[r²SCAN+U] V9O17 (vanadium oxide) (P1): Bader volume averaged over V sites = 7.1 Å³, Bader volume averaged over O sites = 11.6 Å³
[r²SCAN] ordered Ba0.2Sr0.8 (C2/m): closest Sr–Sr contact distance = 4.15 Å, minimum barium–strontium bond distance d_min = 4.24 Å